Calculations on Pd5Ge2Si3 [C2/m] (at 2 GPa) with DFT (PBEsol) yield a longest distance from Pd to its first shell of neighbours of 2.924 Å and a change in volume of -1.403 %.
Calculations on trigonal InGaSb$_{2}$ [P3m1] with r2SCAN meta-GGA yield a formation energy of -0.20 eV/atom.
With DFT (PBE), we obtain for K3SbTe4 [R3c] a formation energy of -0.66 eV/atom.
Calculations on rhombohedral InGa$_{2}$AlO$_{6}$ [R3] with PW91 (remark: doubtful: it includes the strain energy of another functional's geometry) yield a formation energy of -2.02 eV/atom.
Calculations on tetragonal Cu$_{2}$ZnGeTe$_{4}$ [I$\bar{4}$2m] ((100)-plane biaxial strain: +2%) with DFT (PBE) yield a theoretical band gap of 0.00 eV.
Calculations on Sr2NbTiO6 [P4/mmm] with PET-OMAD-S (machine-learned potential) yield a volume of 12.4 Å³/atom.
Calculations on MgCdTe2 [I-42d] with DFT (PBEsol) yield an elastic constant C33 of 49.55 GPa and an elastic constant C44 of 17.62 GPa.
Calculations on monoclinic GaAl$_{7}$P$_{8}$ [Pm] (uniaxial strain ∥ [010]: +2%, transverse dimensions constant) with r2SCAN meta-GGA yield a mean distance to the nearest neighbour of 2.379 Å, a shortest distance from Ga to its first shell of neighbours of 2.378 Å and a longest distance from Ga to its first shell of neighbours of 2.392 Å.